First-principles data

Formula  Symmetry  Case  Theory  Remark  Result
hexagonal InN (indium nitride)  #186  I2 stacking fault on (0001), with 10×10²⁰ free holes per cm³  HSE06 on r²SCAN geometries  not checked against measurements; the cell has little or no gap  fault energy per unit area 97.8 mJ/m²
phosphosilicate glass with one P to eight Si (modelled as Si32P4O74)  -  one NH3 molecule, at one cell's bottleneck, in a ring of 7 Si and 7 O atoms, centred 2.44 Å from the nearest atom of the undisturbed glass, closest contact H to O 2.03 Å  transition-state theory on r²SCAN+rVV10  not checked against measurements; the glass is a bond-switching model; uncertain by an order of magnitude or more; a real film may be far more permeable  decadic logarithm of the gas permeability coefficient in mol·m⁻¹·s⁻¹·Pa⁻¹ for that cell at infinite dilution and 200 °C -17.8; decadic logarithm of the gas permeability coefficient in mol·m⁻¹·s⁻¹·Pa⁻¹ for that cell at infinite dilution and 400 °C -17.1; decadic logarithm of the gas permeability coefficient in mol·m⁻¹·s⁻¹·Pa⁻¹ for that cell at infinite dilution and 900 °C -16.1
decomposition of adsorbed CHNH to adsorbed HCN and adsorbed H on the silicon-terminated (10-11) face of hexagonal MoSi2  -  -  RPBE//rev-vdW-DF2  -  Ea from the adsorbed reactant 1.21 eV
Si DB (back bonds: 2 Ge, 1 O) near the HfO2/SiO2/Si0.75Ge0.25(001) interface (Si0.75Ge0.25 pseudomorphic to Si)  -  0.4 Å into the Si0.75Ge0.25 from interface 4, the lower (001) face of Si0.75Ge0.25 against SiO2, total charge 0, reaction: among the atoms of Si-Cl + H2O, a step that breaks Si-Cl and forms Si-O, Hf-Cl and Cl-H  HISS  one path at one site in one model; the reactants have a lower arrangement; not checked against measurements  initial-state energy EIS referenced to the isolated neutral passivated dangling bond and H2O(g) 0.37 eV
the gas-phase ion-pair formation e⁻ + SiHFClI → SiFClI⁺ + H⁻ + e⁻  -  -  B2GP-PLYP-D3(BJ)//ωB97X-D3(BJ)  not checked against measurements  thermochemical threshold Eth(0 K) 11.04 eV
amorphous phase of InGaZnO4 (3 K/ps quench)  -  O atom (bonded to 1 In, 1 Ga and 1 Zn; 2.69 Å from the defect) at an O vacancy (charge 0; the missing O was bonded to 1 Ga and 2 Zn; nearest metals Ga at 1.4 Å, Zn at 1.8 Å, Zn at 1.9 Å, Ga at 2.9 Å and Ga at 3.0 Å)  HSE06 on r²SCAN geometries  such values missed their lab check; a learned potential made the glass  ¹⁷O quadrupolar coupling constant C_Q 5.33 MHz
reaction TiI4* + SiH3* → TiI3* + SiH3I* on Si-terminated TiSi(210) (axes b < c < a)  -  -  optB88-vdW//rev-vdW-DF2  this method puts whole depositions too far uphill  reaction energy E_rxn, non-interacting separate adsorbates -0.08 eV
Mo  Im-3m  Hf on Mo's site  DFT-r2SCAN  the same calculation in PBEsol missed its lab check  defect relaxation volume 4.1 Å^3; strain derivative of the formation energy under tensile biaxial strain in the (110) plane -78 meV/%; strain coefficient of the formation energy for uniaxial stress along [100], tension positive -36 meV/%
gas-phase reaction GeH3(OEt) → GeH2 + EtOH  -  -  ωB97M(2)//PBE0-D3(BJ)  not checked against measurements  reaction enthalpy ΔHr at T = 298 K 177.8 kJ/mol
ligand-exchange pathway from HfF4 + SiH2Cl2 to HfHF3 + SiHCl2F in the gas phase  -  -  CCSD(T)//ωB97X-D3(BJ)  not checked against measurements  enthalpy change of the reaction at 298 K 70.6 kJ/mol
gaseous Re(O)H⁻  -  quartet, anion of: hydridooxorhenium  ωB97X-D3(BJ)  -  harmonic vibrational wavenumber (mode 1 of 3, in increasing order) 504 cm-1; harmonic vibrational wavenumber (mode 2 of 3, in increasing order) 936 cm-1; harmonic vibrational wavenumber (mode 3 of 3, in increasing order) 1870 cm-1
gas-phase dissociative electron attachment e⁻ + HfEt(NMe2) → Hf(NMe2) + C2H5⁻  -  -  CCSD(T)//ωB97X-D3(BJ)  not checked against measurements; the spin-orbit correction may lower a closed shell slightly too much  thermochemical threshold Eth(0 K) 3.08 eV
gas-phase ion-pair formation e⁻ + BBr3(SMe2) → BBr3⁻ + Me2S⁺ + e⁻  -  -  PBE0-D3(BJ)//ωB97X-D3(BJ)  not checked against measurements  thermochemical threshold Eth(0 K) 8.40 eV
amorphous multicomponent oxide with In, Ga and Zn cations in a mole ratio of 1:1:4  -  O atom (bonded to 1 Ga and 3 Zn; 3.62 Å from the defect) at interstitial H (charge -1; as a hydroxyl; nearest metals Zn at 2.5 Å, Zn at 2.5 Å, Zn at 2.5 Å, Zn at 2.6 Å and Zn at 3.1 Å)  DFT-r2SCAN  such values missed their lab check; a learned potential made the glass; metals trap two of the electrons, and in HSE06 such forms are almost never as stable as charge +1  ¹⁷O quadrupolar coupling constant C_Q 1.95 MHz; asymmetry parameter of the nuclear quadrupole interaction 0.56
aqueous [ZnCl4]²⁻  -  tetrahedral, singlet  ωB97M-V/SMD//B3LYP-D4 with 12 explicit outer waters  -  total intrinsic atomic orbital (IAO) charge on the outer waters -0.40 e
hexagonal Ru  #194  interstitial oxygen atom at an I₁-type stacking fault on (0001)  DFT-r2SCAN  not checked against measurements  E_seg at the most favorable fault site, negative for attraction to the fault -0.837 eV
model native oxide of W: a-WO3, 4.1 OH nm⁻²  -  reaction [C4H12NSi]H* + HfCl4 → [C4H12NSi]HfCl3* + HCl at a full inhibitor layer of bis(dimethylamino)dimethylsilane (bound by SiMe2(NMe2)2 + 2 H* → SiC4H13N* + C2H7N; 2.0 per nm²), 1.46 nm² cell, gas at 10 Pa  transition-state theory on rev-vdW-DF2//r²SCAN+rVV10  not checked against measurements; from a constrained structure, not a true saddle; one patch of a glass that a learned potential made; other bonds change too; the products lie above the transition state; the reference layer relaxed to a lower form; with estimated vibrations  Arrhenius Ea of the reaction from the adsorbed state at 250 °C 0.93 eV; log10(k/s⁻¹) from the adsorbed state at 250 °C 4.1; log10 of the reactive sticking coefficient at 250 °C -5.4
tetragonal (P42/nmc) Hf0.5Zr0.5O2 with Ca on 3.12% of the cation sites and compensating vacancies on 1.56% of the O sites  -  clamped to the polar phase's (001) plane at 0% biaxial strain, in its own lowest orientation, one quasi-random Zr16Hf15CaO63 cell  DFT (LDA)  the same calculation in r2SCAN+rVV10 missed its lab check; functionals disagree widely  one third of the trace of the static dielectric tensor at fixed strain 50.5; ε⊥ at constant strain (4-fold axis in-plane) 64.7; lowest principal static dielectric constant at constant strain 20.2; intermediate principal static κ at fixed strain 63.9; maximum principal static dielectric constant, strain-clamped 67.3
[CrF3(H2O)3] = [CrF3(OH)(H2O)2]⁻ + H⁺ in aqueous solution  -  -  r²SCAN-D4/SMD//B3LYP-D4 with 12 explicit outer waters  the same calculation in ωB97M-V/SMD missed its lab check; the method's mean absolute error on like measurements is 2.6 log units  acid dissociation constant (pKa) at 25 °C 4.2
gaseous WCl(OH)⁻  -  quartet, anion of: chloro(hydroxo)tungsten  ωB97X-D3(BJ)  -  harmonic vibrational wavenumber (mode 1 of 6, in increasing order) 43 cm-1; harmonic vibrational wavenumber (mode 2 of 6, in increasing order) 119 cm-1; harmonic vibrational wavenumber (mode 3 of 6, in increasing order) 311 cm-1; harmonic vibrational wavenumber (mode 4 of 6, in increasing order) 611 cm-1; harmonic vibrational wavenumber (mode 5 of 6, in increasing order) 653 cm-1; harmonic vibrational wavenumber (mode 6 of 6, in increasing order) 3806 cm-1
amorphous In-Ga oxide (In:Ga = 3:1)  -  In atom (bonded to 7 O at 2.03 to 2.64 Å), defect-free, quenched sample 2  r²SCAN with semicore states  such values missed their lab check, which had only other elements; a learned potential made the glass  C_Q(¹¹⁵In) -314 MHz
hafnium-doped wurtzite AlN (6.25% of the cation sites) with 2.08% compensating cation vacancies  -  (0001) film at +1% biaxial strain, one quasi-random Al44Hf3N48 cell  DFT-r2SCAN  the same calculation in r2SCAN+rVV10 missed its lab check  electronic dielectric constant in the basal plane 4.40; ε∞,∥ 4.58
HfO2(-111) (monoclinic, hydroxylated, 2.3 terminal OH nm⁻² + 2.3 bridging OH nm⁻²)  -  adsorbed product of the step O-H* + SiCl4 → O-SiCl3* + HCl, coverage 0.76 per nm²  r²SCAN on r²SCAN+rVV10 geometries  the product may have lower forms  adsorbate-induced VL shift vs. the surface before adsorption 0.79 eV
AlN(0001) with every outermost Al atom capped, 75% by NH2 and 25% by NH3  -  bis(cyclopentadienyl)ruthenium adsorbed, 1.00 nm² cell  optB88-vdW//r²SCAN+rVV10  not checked against measurements; the polar slab has an unscreened field  adsorption energy for molecular (undissociated) adsorption, negative if favourable -0.65 eV
wurtzite GaN alloyed with Ca and Ti at 16.7% and 16.7% of the cation sites, respectively  -  (0001) film at +2% biaxial strain, one quasi-random Ga32Ca8Ti8N48 cell  r²SCAN+rVV10  -  mean Born effective charge of Ga, ⊥ c 2.79 e; Z*33(Ga), mean, with axis 3 along c 2.85 e; mean Born effective charge of Ca, ⊥ c 2.20 e; Z*33(Ca), mean, with axis 3 along c 2.37 e; mean Born effective charge of Ti, ⊥ c 3.47 e; Z*33(Ti), mean, with axis 3 along c 3.79 e
amorphous multicomponent oxide with In, Ga and Zn cations in a mole ratio of 3:1:2  -  Zn atom (bonded to 6 O at 2.07 to 2.43 Å), defect-free, quenched sample 6  LAK on r²SCAN geometries  such values missed their lab check; a learned potential made the glass  ⁶⁷Zn C_Q 16.2 MHz
cubic InP (indium phosphide)  #216  carbon on a phosphorus site at a coherent twin boundary (CTB) on (111), a rotation twin, charge -1, relative to its site in the bulk on the polar fault's lower-energy side  HSE06 on r²SCAN geometries (VASP)  not checked against measurements; uncertain by about 0.005 eV from the potential step across the fault  segregation energy in a hexagonally stacked layer 1.3 Å from the fault centre towards the cation face 0.021 eV; segregation energy E_seg (negative if favorable) in locally cubic stacking, 2.1 Å from the fault center on the anion-face side 0.009 eV
reaction Si(CH3)2(N(C(CH3)(NCH3))(CH3))* → Me-amd* + Si(CH3)2* on Ni(111)  -  Me-amd: N,N'-dimethylacetamidinate  harmonic transition-state theory on rev-vdW-DF2  this method missed its lab check on barriers  log10(kf/s⁻¹) at 200 °C 10.3; log10(kf/s⁻¹) at 300 °C 10.9; log10(kf/s⁻¹) at 400 °C 11.2; log10 of the reverse rate constant in s⁻¹ at 300 °C, per site at unit coverages 9.1
SiF3CH3(ads) → SiF2CH3(ads) + F(ads) on Ni-terminated δ-Ni2Si(100) (axes b < a < c)  -  -  harmonic transition-state theory on optB88-vdW//rev-vdW-DF2  the same calculation in rev-vdW-DF2 missed its lab check on barriers; the saddle is mainly another motion than the bond's breaking  log10(kf/s⁻¹) at 200 °C 0.6; log10(kf/s⁻¹) at 300 °C 2.6; log10(kf/s⁻¹) at 400 °C 4.1; log10 of the reverse rate constant in s⁻¹ at 300 °C, per site at unit coverages 4.6; log10 of the reactive sticking probability at 300 °C -9.0
CH3N adsorbed on N-terminated ε-TaN(10-11)  -  -  rev-vdW-DF2  -  Bader charge on the adsorbate (net) -0.97 e; adsorption-induced work function shift Δφ for a surface area of 1.12 nm² per adsorbate -0.17 eV; largest harmonic frequency of the adsorbed species 2964 cm-1
process 1/4 Ta4Cl16F4 (solid) → TaCl4F (gas)  -  molecular crystal, space group I-4, 1 formula unit per primitive cell  rev-vdW-DF2  this method missed its lab check on differences between like compounds; this functional's sublimation energies depend on the pseudopotentials  static-lattice sublimation energy 93.8 kJ/mol; molar sublimation enthalpy Δ_subH_m(298 K) 89.2 kJ/mol
pristine TiN(100)  -  reaction Ru(EtCp)(dmpd) → Ru(dmpd)* + EtCp* (Ru(EtCp)(dmpd) = (2,4-dimethylpentadienyl)(ethylcyclopentadienyl)ruthenium), 1.16 nm² cell  rev-vdW-DF2//r²SCAN+rVV10  not checked against measurements  reaction energy from the separated reactants to the adsorbed products -0.53 eV